First-principles data

Compound	Symmetry	Theory	Remark	top zone-centre optical mode [cm⁻¹]
MgCd₄S₅	I-4m2	r2SCAN	without LO-TO splitting	363
AuRbCs₄O₂S	P4/mmm	PBEsol	without LO-TO splitting	594
MgCdHg4P4	C2/m	MACE-MPA-0 (machine-learned potential)	without LO-TO splitting	271
WNi	Pmma	r2SCAN	without LO-TO splitting	253